Cd3Hg3Se2Te4 (space group P3m1), In substituting for Cd (next to 3 Se and 1 Te), 1 in 9 | PW91 (remark: doubtful: it includes the strain energy of another functional's geometry) | substitutional energy: 0.47 eV
monoclinic Ba$_{2}$SrCo$_{3}$O$_{6}$ (barium strontium cobalt oxide) (space group C2) | DFT-r2SCAN (remark: doubtful: it includes the strain energy of another functional's geometry) | ΔE$_{mix}$ vs. P3121 BaCoO$_{2}$ and P3121 SrCoO$_{2}$: -3.757 meV per atom